Al2GaN2As in #44; GGA-PBE (remark: without LO-TO splitting); highest zone-center phonon 639 cm⁻¹